Calculated properties

Ti₂AlN (P6₃/mmc, no. 194), Hf diffusion by exchange with a vacancy, on the Al sublattice, in a pair with one Al vacancy / DFT-r2SCAN / Bader charge of Hf in the lowest-energy configuration -0.08 e / μ(Hf) in the lowest-energy state 0.06 Bohr magnetons / defect-induced volume change upon relaxation, lowest-energy state 5.8 Å³ / closest Hf-Ti contact in the lowest-energy structure 2.85 Å / closest Hf-Al contact in the lowest-energy structure 2.98 Å